We ran scalar-relativistic PBE0 on an isolated pair of neutral Kr and Sr atoms (lowest electronic state found, relative to the separate atoms) (remark: not checked against measurements) and found that its interatomic potential energy U(r) at r = 0.7 Å is 686.7 eV, its interatomic potential energy U(r) at r = 0.8 Å is 433.0 eV, its interatomic potential energy U(r) at r = 0.9 Å is 287.6 eV, its interatomic potential energy U(r) at r = 1 Å is 196.5 eV, its interatomic potential energy U(r) at r = 1.1 Å is 136.3 eV and its interatomic potential energy U(r) at r = 1.2 Å is 96.29 eV.
We ran r²SCAN+rVV10//rev-vdW-DF2 on the dissociation step AlH(N(CH3)3)(ad) → AlH(ad) + N(CH3)3(ad) on the Co(0001) slab (remark: the same calculation in rev-vdW-DF2 missed its lab check) and found that its reaction barrier measured from the adsorbed reactant is 0.79 eV.
When the reaction Y-O + HF → Y-F + H-O of one molecule with one Y-O bond in a-Y2Si2O7 (at one 2.22 Å bond picked as typical, with the attacked Y bonded to 7 O, and the leaving O to 1 Si and 2 Y at angles of 100° and 131° to the bond, in the product) is calculated with r²SCAN+rVV10 (remark: a learned potential made the glass; other bonds change too; the molecule falls apart with no barrier; the attacked bond doesn't fully break), the net charge on the attacked Y by Bader partitioning is 2.31 e, the leaving O Bader charge is -1.48 e, the partial charge (Bader) on the molecule's F is -0.80 e and the q_Bader(transferred H) is 0.64 e.
When an N atom (bonded to 2 C and Sn; one of 3 alike) of gaseous tris(dimethylamido)(isopropyl)tin (Sn(iPr)(NMe2)3) (isolated molecule) is calculated with r²SCAN+rVV10, the N-C bond distance is 1.45 Å and the N-Sn bond distance is 2.04 Å.
We ran rev-vdW-DF2 on SiBr2I2/t-WSi2(112) (Si-terminated) (remark: an adsorbate has partly split; a pose with a barely broken bond is lower; some starts fell apart, so it may be short-lived) and found that its ΔE_ZPE upon adsorption is -0.02 eV, its net QTAIM charge on the adsorbate is -0.96 e, its change in work function due to adsorption of one adsorbate per 1.24 nm² is 0.65 eV and its highest-frequency harmonic mode of the adsorbate is 352 cm-1.
When a single Cu adatom on the Cu_0.75W_0.25 surface alloy on Cu(100) (alloyed in the top layer only) is calculated with r²SCAN+rVV10 (remark: this method missed its lab check on metal adatoms; the added element's arrangement is assumed), the adatom adsorption energy E_ads (gas-phase atom as zero, negative if bound) is -3.785 eV.
When O_i in a-In-Ga-Zn-O (In:Ga:Zn = 3:1:1) (at a site where it rests at charge 0 as a peroxide ion, with O bonded to In at 2.16 Å, In at 2.19 Å, and O bonded to In at 2.16 Å, In at 2.19 Å, Zn at 2.48 Å) is calculated with HISS (remark: a learned potential made the glass; not checked against measurements, and a related check on crystals missed; a single hole may be bound too weakly; one site in one model), the (0/-1) acceptor level below the conduction band is 0.93 eV, the (-1/-2) double acceptor level below the conduction band is 0.98 eV, the (0/-1) acceptor level above the valence band is 2.08 eV and the (-1/-2) double acceptor level above the valence band is 2.03 eV.
When the reaction Si3H8(g) → Si2H5* + SiH3* (dissociative adsorption) at two bonded surface atoms (bare Si and bare Si) on otherwise H-covered Si(110) (1.25 nm² cell) is calculated with r²SCAN+rVV10, the Si-Si distance at the transition state (a bond that the reaction forms, shorter of two) is 2.53 Å, the Si-Si distance at the transition state (a bond that the reaction forms, longer of two) is 2.56 Å, the TS bond length of the Si–Si bond that is cleaved is 2.48 Å and the lower limit of the transition-state imaginary frequency is 190 cm-1.
We ran r²SCAN+rVV10 on hydroxylated rutile SnO2(110), with 4.7 terminal OH and 4.7 bridging OH per nm², after adsorbing 6.2 HF per nm² (1.29 nm² cell) (remark: sensitive to the slab's thickness) and found that its mean QTAIM (Bader) atomic charge in the starting surface, surface Sn subsequently bonded to 1 added F is 2.60 e, its mean Bader charge of surface Sn bonded to 1 added F, after modification is 2.66 e, its dbb(Sn–O), mean over intact back bonds, before modification, surface Sn bonded to 1 added F is 2.078 Å and its final mean length of surviving Sn–O back bonds at surface Sn coordinated by 1 added F is 2.067 Å.
We ran harmonic transition-state theory on RPBE//rev-vdW-DF2 on CHCHCHCO* + O* → CCHCHCO* + OH* on Rh(111) and found that its log10 of the forward rate constant in site⁻¹ s⁻¹ at 200 °C and unit coverages is 0.4, its log10 of the forward rate constant in site⁻¹ s⁻¹ at 300 °C and unit coverages is 2.7, its log10 of the forward rate constant in site⁻¹ s⁻¹ at 400 °C and unit coverages is 4.3 and its log₁₀(k_−1/s⁻¹), reverse step, per site with θ = 1 for each reacting adsorbate, T = 300 °C is 2.6.
When the reaction Mo(PhEt)2 → Mo(PhEt)* + PhEt* (Mo(PhEt)2 = bis(ethylbenzene)molybdenum) on clean Pt(111) surface (1.07 nm² periodic slab model) is calculated with r²SCAN+rVV10 (remark: this method missed its lab check on barriers; crowded by its periodic images; from a constrained structure, not a true saddle; its electronic state is in doubt; the adsorbed molecule has a nearly broken bond), the activation energy from the adsorbed state is 0.78 eV.
When Ru(CH3C(CH2)C(CH2)CH2)(CO)3 adsorbed on Al-terminated RuAl(100) is calculated with r²SCAN+rVV10//rev-vdW-DF2 (remark: the same calculation in rev-vdW-DF2 missed its lab check; some starts fell apart, so it may be short-lived), the ΔEf [Ru(s), CH4(g), H2O(g), H2(g) reference] is 10.60 eV.